| crystal | case | method | remark | result |
|---|---|---|---|---|
| amorphous In-Ga-Zn-O (In:Ga:Zn = 5:1:6) | O atom (neighbours Zn at 2.01 Å (which has 5 O), In at 2.12 Å (6 O), In at 2.17 Å (6 O), In at 2.23 Å (5 O); 2.52 Å from the defect) at an O vacancy holding two H (charge 0; as two H on metals; the missing O was bonded to 1 In, 1 Ga and 1 Zn; nearest metals Zn at 1.9 Å, Ga at 1.9 Å, In at 2.3 Å, Zn at 3.4 Å and Zn at 3.5 Å) | LAK ΔSCF on r²SCAN geometries | not checked against measurements; a learned potential made the glass | O 1s BE shift vs. mean O BE of the defect-free film -0.41 eV |
| chlorinated monoclinic HfO2(-111), with 2.3 terminal Cl and 6.9 bridging Cl per nm² | recoil ejection of Cl from the surface, kick 25° from the outward normal at a random open azimuth to the Cl atom, which has 1 Cl-Hf bond to the surface and is outermost, 1.31 nm² cell at 0 K, one trajectory after a recoil of 6.091 eV | r²SCAN molecular dynamics | the fragment may still share charge with the slab where its flight was stopped | Cl height change z(10.93 fs) − z(0) 0.55 angstrom; Cl height change z(21.52 fs) − z(0) 1.03 angstrom; Cl height change z(35.42 fs) − z(0) 1.57 angstrom; Cl height change z(48.72 fs) − z(0) 2.02 angstrom; Cl height change z(65.76 fs) − z(0) 2.53 angstrom; Cl height change z(83.97 fs) − z(0) 3.02 angstrom |